Simulation summary

Q: What does G₀W₀@r2SCAN (with r2SCAN's spin-orbit coupling added) give for orthorhombic silver(I) nitrite (space group Imm2, orthorhombic)?
A: The calculated least direct gap by G0W0 with spin-orbit coupling is 4.06 eV and the calculated excess of the least direct gap over the band gap by G0W0 with spin-orbit coupling is 0.51 eV.

Q: What does G₀W₀@r2SCAN (with r2SCAN's spin-orbit coupling added) give for monoclinic CdSbS$_{2}$Br (space group C2/m, monoclinic)?
A: The calculated least direct gap by G0W0 with spin-orbit coupling is 2.52 eV and the calculated excess of the least direct gap over the band gap by G0W0 with spin-orbit coupling is 0.02 eV.

Q: What does G₀W₀@r2SCAN (with r2SCAN's spin-orbit coupling added) give for trigonal Pb$_{2}$MgF$_{6}$ (lead magnesium fluoride) (space group P$\bar{3}$, trigonal)?
A: The calculated least direct gap by G0W0 with spin-orbit coupling is 7.17 eV and the calculated excess of the least direct gap over the band gap by G0W0 with spin-orbit coupling is 0.19 eV.

Q: What does G₀W₀@r2SCAN (with r2SCAN's spin-orbit coupling added) give for orthorhombic barium metatantalate (space group Pbam, orthorhombic)?
A: The calculated least direct gap by G0W0 with spin-orbit coupling is 5.43 eV and the calculated excess of the least direct gap over the band gap by G0W0 with spin-orbit coupling is 0.66 eV.

Task: estimate the G₀W₀@r2SCAN (with r2SCAN's spin-orbit coupling added) result for tetragonal CsLiTe (cesium lithium telluride) (space group P4/nmm, tetragonal).
Answer: calculated least direct gap by G0W0 with spin-orbit coupling 3.73 eV and calculated excess of the least direct gap over the band gap by G0W0 with spin-orbit coupling 0.08 eV

Task: estimate the G₀W₀@r2SCAN (with r2SCAN's spin-orbit coupling added) result for BaAlO(BO3) (space group Pnma).
Answer: calculated least direct gap by G0W0 with spin-orbit coupling 6.71 eV and calculated excess of the least direct gap over the band gap by G0W0 with spin-orbit coupling 0.00 eV

Task: estimate the G₀W₀@r2SCAN (with r2SCAN's spin-orbit coupling added) result for Tl3Mg2F7 (space group I4/mmm).
Answer: calculated least direct gap by G0W0 with spin-orbit coupling 6.09 eV and calculated excess of the least direct gap over the band gap by G0W0 with spin-orbit coupling 0.28 eV

Task: estimate the G₀W₀@r2SCAN result for trigonal tripotassium phosphide (space group P$\bar{3}$c1, trigonal).
Answer: calculated least direct gap by G0W0 with spin-orbit coupling 1.12 eV and calculated excess of the least direct gap over the band gap by G0W0 with spin-orbit coupling 0.10 eV

Task: estimate the G₀W₀@r2SCAN (with r2SCAN's spin-orbit coupling added) result for BaLa2ThSe6 (space group Pmc21).
Answer: calculated least direct gap by G0W0 with spin-orbit coupling 1.98 eV and calculated excess of the least direct gap over the band gap by G0W0 with spin-orbit coupling 0.00 eV

Task: estimate the G₀W₀@r2SCAN (with r2SCAN's spin-orbit coupling added) result for bismuthinite (Bi2S3) (space group Pnma).
Answer: calculated least direct gap by G0W0 with spin-orbit coupling 1.60 eV and calculated excess of the least direct gap over the band gap by G0W0 with spin-orbit coupling 0.00 eV

Q: What does G₀W₀@r2SCAN (with r2SCAN's spin-orbit coupling added) give for rhombohedral RbLaSe$_{2}$ (rubidium lanthanum selenide) (space group R$\bar{3}$m, rhombohedral)?
A: The calculated least direct gap by G0W0 with spin-orbit coupling is 3.89 eV and the calculated excess of the least direct gap over the band gap by G0W0 with spin-orbit coupling is 0.41 eV.

Q: What does G₀W₀@r2SCAN (with r2SCAN's spin-orbit coupling added) give for rhombohedral thallium(I) hexafluoroantimonate (space group R$\bar{3}$, rhombohedral)?
A: The calculated least direct gap by G0W0 with spin-orbit coupling is 8.41 eV and the calculated excess of the least direct gap over the band gap by G0W0 with spin-orbit coupling is 0.19 eV.

Q: What does G₀W₀@r2SCAN (with r2SCAN's spin-orbit coupling added) give for tetragonal Sr$_{2}$HgF$_{6}$ (strontium mercury fluoride) (space group I4/mmm, tetragonal)?
A: The calculated least direct gap by G0W0 with spin-orbit coupling is 5.69 eV and the calculated excess of the least direct gap over the band gap by G0W0 with spin-orbit coupling is 0.00 eV.

Q: What does G₀W₀@r2SCAN (with r2SCAN's spin-orbit coupling added) give for cubic caesium calcium chloride?
A: The calculated least direct gap by G0W0 with spin-orbit coupling is 8.69 eV and the calculated excess of the least direct gap over the band gap by G0W0 with spin-orbit coupling is 0.18 eV.

Q: What does G₀W₀@r2SCAN (with r2SCAN's spin-orbit coupling added) give for scheelite-type barium tungsten oxide (space group I4$_{1}$/a, tetragonal)?
A: The calculated least direct gap by G0W0 with spin-orbit coupling is 7.30 eV and the calculated excess of the least direct gap over the band gap by G0W0 with spin-orbit coupling is 0.08 eV.

Q: What does G₀W₀@r2SCAN (with r2SCAN's spin-orbit coupling added) give for tetragonal Hg$_{2}$GeSe$_{4}$ (space group I$\bar{4}$, tetragonal)?
A: The calculated least direct gap by G0W0 with spin-orbit coupling is 1.24 eV and the calculated excess of the least direct gap over the band gap by G0W0 with spin-orbit coupling is 0.00 eV.

Task: estimate the G₀W₀@r2SCAN (with r2SCAN's spin-orbit coupling added) result for orthorhombic InGaSeS$_{2}$ (space group Cmc2$_{1}$, orthorhombic).
Answer: calculated least direct gap by G0W0 with spin-orbit coupling 2.76 eV and calculated excess of the least direct gap over the band gap by G0W0 with spin-orbit coupling 0.12 eV

Task: estimate the G₀W₀@r2SCAN (with r2SCAN's spin-orbit coupling added) result for monoclinic Ba$_{2}$Mg$_{3}$As$_{2}$Te$_{2}$ (space group P2/m, monoclinic).
Answer: calculated least direct gap by G0W0 with spin-orbit coupling 2.42 eV and calculated excess of the least direct gap over the band gap by G0W0 with spin-orbit coupling 0.00 eV

Task: estimate the G₀W₀@r2SCAN (with r2SCAN's spin-orbit coupling added) result for cubic RhSbS (space group P2$_{1}$3, cubic).
Answer: calculated least direct gap by G0W0 with spin-orbit coupling 1.72 eV and calculated excess of the least direct gap over the band gap by G0W0 with spin-orbit coupling 0.24 eV

Task: estimate the G₀W₀@r2SCAN (with r2SCAN's spin-orbit coupling added) result for tetragonal Cs$_{2}$AuBr (cesium gold bromide) (space group P4/mmm, tetragonal).
Answer: calculated least direct gap by G0W0 with spin-orbit coupling 4.26 eV and calculated excess of the least direct gap over the band gap by G0W0 with spin-orbit coupling 0.23 eV

Q: What does G₀W₀@r2SCAN (with r2SCAN's spin-orbit coupling added) give for tetragonal Cs$_{2}$Ca$_{2}$BrCl$_{5}$ (space group I4/mmm, tetragonal)?
A: The calculated least direct gap by G0W0 with spin-orbit coupling is 7.94 eV and the calculated excess of the least direct gap over the band gap by G0W0 with spin-orbit coupling is 0.00 eV.

Q: What does G₀W₀@r2SCAN (with r2SCAN's spin-orbit coupling added) give for Hg3Te2Se (space group C2)?
A: The calculated least direct gap by G0W0 with spin-orbit coupling is 1.10 eV and the calculated excess of the least direct gap over the band gap by G0W0 with spin-orbit coupling is 0.06 eV.

Q: What does G₀W₀@r2SCAN (with r2SCAN's spin-orbit coupling added) give for trigonal SrHgF$_{3}$ (strontium mercury fluoride) (space group P$\bar{3}$m1, trigonal)?
A: The calculated least direct gap by G0W0 with spin-orbit coupling is 5.20 eV and the calculated excess of the least direct gap over the band gap by G0W0 with spin-orbit coupling is 1.48 eV.

Task: estimate the G₀W₀@r2SCAN (with r2SCAN's spin-orbit coupling added) result for trigonal zinc tantalate (space group P312, trigonal).
Answer: calculated least direct gap by G0W0 with spin-orbit coupling 4.74 eV and calculated excess of the least direct gap over the band gap by G0W0 with spin-orbit coupling 0.01 eV